First-principles data

According to RPBE on r2SCAN geometries, $\mathrm{Zn_{i}}$ migration in Ti$_{2}$CN in I4$_{1}$/amd (an ordered alloy) (remark: not checked against measurements) has a migration barrier (along [100]) of 1.35 eV, a migration barrier (in all three dimensions) of 1.60 eV and a solution energy at the highest saddle (against bulk Zn) of 9.16 eV.

According to DFT-r2SCAN, diffusion of the interstitial N along the (211) twin boundary in C11b MoSi2 (remark: not checked against measurements) has a migration barrier (along [1-20]) of 0.97 eV, a migration barrier (along [21-5]) of 0.97 eV, a migration barrier in the easiest direction minus the bulk's of 0.01 eV and a migration barrier in the easiest direction minus the bulk's, plus the segregation energy of -2.35 eV.

According to DFT-r2SCAN, diffusion of the pair of substitutional P and a vacancy on Al sites in bulk CsCl-type IrAl (remark: not checked against measurements) has a migration barrier of 2.63 eV.

According to PBEsol on r2SCAN geometries, vacancy-mediated Zr diffusion in Mo$_{3}$Al in Pm-3n (on Mo's site, paired with a vacancy of Mo) (remark: not checked against measurements; an upper bound; activation energies built on it missed their lab check) has a migration barrier (in all three dimensions) of 3.96 eV and a top of the highest hop in which the guest moves (above the lowest guest-vacancy pair) of 3.23 eV.

At the optB86b-vdW on r2SCAN geometries level, vacancy-mediated Ir diffusion in ruthenium monoaluminide in Pm-3m (on Al's site, paired with a vacancy of Al) (remark: not checked against measurements; an upper bound; activation energies built on it missed their lab check) shows a migration barrier (in all three dimensions) of 3.81 eV and a top of the highest hop in which the guest moves (above the lowest guest-vacancy pair) of 2.06 eV.

According to optB86b-vdW on r2SCAN geometries, Ge migration by the vacancy mechanism in Mo3Si in Pm-3n (on Mo's site, paired with a vacancy of Mo) (remark: not checked against measurements; an upper bound; activation energies built on it missed their lab check) has a migration barrier (in all three dimensions) of 2.13 eV and a top of the highest hop in which the guest moves (above the lowest guest-vacancy pair) of 0.73 eV.

According to DFT-r2SCAN, $\mathrm{Ti_{i}}$ migration in Ta$_{2}$AlC in P6$_{3}$/mmc (remark: not checked against measurements; a lower, disordered structure isn't counted; a lower resting form isn't counted) has a migration barrier (within the (001) plane) of 1.13 eV and a solution energy at the highest saddle (against bulk Ti) of 3.47 eV.

According to DFT-HSE06, $\mathrm{Br_{i}}$ migration in θ-aluminium oxide in C2/m (path: the lowest for long-range travel along one line, charge +1) (remark: not checked against measurements) has a migration barrier of 0.36 eV, a migration volume (positive if pressure raises the barrier) of 1.8 Å³, a slope of the migration barrier with tensile biaxial strain in the (001) plane of -182 meV/% and a slope of the migration barrier with tensile strain under uniaxial stress along [100] of -51 meV/%.

According to RPBE, diffusion of the interstitial N along the coincidence interface of tetragonal WSi2(110) with Si-terminated 3C-SiC(111) (matched at 4:9 surface cells, rotated by 0.2°, SiC strained by -1.7% and -2.5%) (remark: the same calculation in r2SCAN missed its lab check; an idealized interface) has a migration barrier (along [-111]) of 1.77 eV, a migration barrier (in the plane, perpendicular to [-111]) of 1.77 eV, a migration barrier in the easiest direction minus the bulk's of 0.96 eV and a migration barrier in the easiest direction minus the bulk's, plus the segregation energy of -2.61 eV.

According to optB86b-vdW on r2SCAN geometries, interstitial vanadium diffusion in molybdenum mononitride in Pnma (axes b < c < a) (remark: not checked against measurements; the perfect host can distort, which makes this less sure) has a migration barrier (along [010]) of 2.93 eV, a migration barrier (within the (001) plane) of 3.13 eV, a migration barrier (in all three dimensions) of 3.34 eV and a solution energy at the highest saddle (against bulk V) of 7.58 eV.

According to RPBE on r2SCAN geometries, vacancy-mediated K diffusion in ScAl in Pm-3m (on Al's site, paired with a vacancy of Al) (remark: not checked against measurements; a lower resting form in this method isn't counted; the whole cell distorts, so it may depend on the cell's size; activation energies built on it missed their lab check) has a migration barrier (in all three dimensions) of 2.47 eV and a top of the highest hop in which the guest moves (above the lowest guest-vacancy pair) of 2.47 eV.

At the DFT-r2SCAN level, $\mathrm{Zr_{i}}$ migration in Ta$_{4}$N$_{5}$ in I4/m (remark: not checked against measurements) shows a migration barrier (in all three dimensions) of 5.36 eV and a solution energy at the highest saddle (against bulk Zr) of 4.64 eV.

According to PBEsol on r2SCAN geometries, $\mathrm{Ag_{i}}$ migration in Ti$_{2}$AlN in P6$_{3}$/mmc (remark: not checked against measurements) has a migration barrier (within the (001) plane) of 0.20 eV, a upper bound on the migration barrier (in all three dimensions) of 9.94 eV and a solution energy at the highest saddle (against bulk Ag) of 2.59 eV.

At the PBEsol on r2SCAN geometries level, Ge migration by the interstitial mechanism in Mo2C in Pbcn (axes a < c < b) (remark: not checked against measurements) shows a migration barrier (along [001]) of 1.11 eV, a migration barrier (in all three dimensions) of 2.12 eV and a solution energy at the highest saddle (against bulk Ge) of 5.85 eV.

At the optB86b-vdW on r2SCAN geometries level, vacancy-mediated Zn diffusion in molybdenum monophosphide in P-6m2 (on P's site, paired with a vacancy of P) (remark: not checked against measurements; activation energies built on it missed their lab check) shows a migration barrier (within the (001) plane) of 1.92 eV, a upper bound on the migration barrier (in all three dimensions) of 4.51 eV and a top of the highest hop in which the guest moves (above the lowest guest-vacancy pair) of 1.34 eV.

At the DFT-r2SCAN level, diffusion of the pair of substitutional Ni and a vacancy on Si sites along the (114)[1-10] symmetric tilt grain boundary in C11b WSi2 (remark: not checked against measurements) shows a migration barrier (along [1-10]) of 1.94 eV, a migration barrier (along [22-1]) of 4.43 eV and a migration barrier in the easiest direction minus the bulk's of 1.41 eV.

At the DFT-PBEsol level, $\mathrm{Sb_{i}}$ migration in indium monophosphide (path: the lowest for long-range travel, charge +1) shows a migration barrier of 0.89 eV.

According to optB86b-vdW on r2SCAN geometries, vacancy-mediated Hf diffusion in ruthenium monosilicide in Pm-3m (on Ru's site, paired with a vacancy of Ru) (remark: not checked against measurements; an upper bound; activation energies built on it missed their lab check) has a migration barrier (in all three dimensions) of 3.30 eV and a top of the highest hop in which the guest moves (above the lowest guest-vacancy pair) of 2.79 eV.

At the DFT-r2SCAN level, Zn migration by the interstitial mechanism in TiSi2 in Cmcm (axes a < c < b) (remark: not checked against measurements) shows a migration barrier (along [100]) of 1.61 eV, a migration barrier (within the (010) plane) of 1.63 eV, a migration barrier (in all three dimensions) of 2.56 eV and a solution energy at the highest saddle (against bulk Zn) of 5.19 eV.

At the optB86b-vdW on r2SCAN geometries level, interstitial vanadium diffusion in Nb$_{4}$N$_{3}$ in I4/mmm (remark: not checked against measurements) shows a migration barrier (in all three dimensions) of 2.67 eV and a solution energy at the highest saddle (against bulk V) of 7.61 eV.

According to DFT-r2SCAN, Sb migration by the vacancy mechanism in Ni2Al3 in P-3m1 (starting from Sb on Ni's site and a vacancy of Ni, whose lowest pair has Sb moved to Al's site) (remark: not checked against measurements; an upper bound; activation energies built on it missed their lab check) has a migration barrier (within the (001) plane) of 2.84 eV, a upper bound on the migration barrier (in all three dimensions) of 3.07 eV and a top of the highest hop in which the guest moves (above the lowest guest-vacancy pair) of 2.34 eV.

At the optB86b-vdW on r2SCAN geometries level, $\mathrm{Pt_{i}}$ migration in tungsten monocarbide in P-6m2 (remark: not checked against measurements) shows a migration barrier (within the (001) plane) of 1.74 eV, a upper bound on the migration barrier (in all three dimensions) of 3.93 eV, a solution energy at the highest saddle (against bulk Pt) of 13.41 eV, an energy of the true interstitial above the lowest form, where it takes a host atom's site of 0.40 eV and a migration barrier as a true interstitial, never resting on a host atom's site of 3.84 eV.

According to RPBE on r2SCAN geometries, vacancy-mediated W diffusion in zirconium(IV) carbide in Fm-3m (on Zr's site, paired with a vacancy of Zr) (remark: not checked against measurements; a lower path may be missing; activation energies built on it missed their lab check) has a migration barrier (in all three dimensions) of 5.73 eV and a top of the highest hop in which the guest moves (above the lowest guest-vacancy pair) of 5.74 eV.

At the DFT-HSE06 level, $\mathrm{N_{i}}$ migration in rutile tin(IV) oxide (path: the lowest for long-range travel along one line, charge +3) (remark: not checked against measurements) shows a migration barrier of 0.68 eV, a migration volume (positive if pressure raises the barrier) of -2.9 Å³, a slope of the migration barrier with tensile biaxial strain in the (001) plane of 37 meV/%, a slope of the migration barrier with tensile strain under uniaxial stress along [100] (minimum over orientations) of -9 meV/% and a slope of the migration barrier with tensile strain under uniaxial stress along [100] (maximum over orientations) of 24 meV/%.